According to rev-vdW-DF2, the band of the symmetric C-H stretch of CH3 bonded to N (2 modes per cell) at the reacting site after the step O-H* + SiMe2(NMe2)2 → O-SiMe2(NMe2)* + HNMe2 on hydroxylated m-HfO2(-111) with 2.3 terminal and 2.3 bridging OH groups per nm² (1.3 nm² cell) (remark: not checked against measurements; the product may have lower forms) has an out-of-plane IR intensity per cell of 43 km/mol. According to PBEsol, the band of the rock of CH3 bonded to N (the 3rd highest in wavenumber of 3 such; 2 modes per cell) at the reacting site after the step SiMe3(NMe2) → SiMe3* + NMe2* on bare Si(100), with buckled dimers (p(2×2)) (1.2 nm² cell) (remark: not checked against measurements; the product may have lower forms; rough, from few k-points) has an infrared intensity per cell, sum of the two in-plane polarizations of 16 km/mol. According to r2SCAN+rVV10, the band of the antisymmetric C-H stretch of CH3 bonded to Si (4 modes per cell) at the reacting site after the step O-H* + O-SiMe2(NMe2)* → (O)2SiMe2* + HNMe2 (earlier: SiMe2(NMe2)2 binds at O-H and loses NMe2 as HNMe2) on amorphous SiO2 with 4.1 OH/nm² (1.5 nm² cell) (remark: not checked against measurements; one small patch, and a learned potential made the glass; the product may have lower forms) has an out-of-plane IR intensity per cell of 3.9 km/mol. At the r2SCAN+rVV10 level, the band of the Mo-N stretch of N bonded to Mo and Si (mixed with the twist of NH2 bonded to two Si; one mode per cell) at the reacting site before the step N-MoCl4* + NH3 → N-MoCl3(NH2)* + HCl (earlier: MoCl5 binds at N-H and loses Cl as HCl; one surface proton had also moved) on β-Si3N4(0001) with 6.0 NH2/nm² and 6.0 NH/nm² (1.5 nm² cell) (remark: not checked against measurements) shows an out-of-plane IR intensity per cell of 160 km/mol. According to rev-vdW-DF2, the band of the antisymmetric C-H stretch of CH3 bonded to N (the 3rd highest in wavenumber of 3 such; 4 modes per cell) at the reacting site after the step O-H* + Hf(NEtMe)4 → O-Hf(NEtMe)3* + HNEtMe on 2×1-reconstructed (100) face of germanium with each row consisting of identically oriented OH–Ge–Ge–H dimers (1.3 nm² cell) (remark: not checked against measurements; the product may have lower forms) has an out-of-plane IR intensity per cell of 22 km/mol. At the rev-vdW-DF2 level, the band of the bend of NH bonded to three Al (the higher in wavenumber of 2 such; one mode per cell) at the reacting site after the step N-H* + MoO2Cl2 → N-MoO2Cl* + HCl on AlN(10-10) surface with each top-layer Al capped by one NH2 and each top-layer N by one H (0.9 nm² cell) (remark: not checked against measurements; the product may have lower forms) shows an out-of-plane IR intensity per cell of 0.3 km/mol.